DFT results

| Formula | Symmetry | Method | E_form [eV/atom] |
|---|---|---|---|
| beryllium magnesium telluride Be4MgTe5 | I-4m2 | PET-OMat-S+D3(BJ) (machine-learned potential) | -0.38 |